First-principles data

Compound & Case & Theory & Remark & Standard deviation of the full EPR spectrum due to In, Ga and H hyperfine splittings [mT] & Square root of the second central moment of the full EPR spectrum due to In, Ga and H hyperfine interactions without the nucleus contributing most [mT] & Fractional spin participation ratio in a supercell of approximately 180 atoms \\
\hline
non-crystalline In-Ga oxide of metal composition In:Ga = 3:1 & O vacancy (charge +1; the missing O was bonded to 2 In and 1 Ga; nearest metals Ga at 1.8 Å, In at 2.5 Å, In at 2.6 Å, Ga at 2.9 Å and In at 3.6 Å) & HSE06 on r2SCAN geometries & not checked against measurements; a learned potential made the glass; it may ionize in a larger cell; this form is never the stable one in HSE06 & 92.5 & 18.9 & 0.028 \\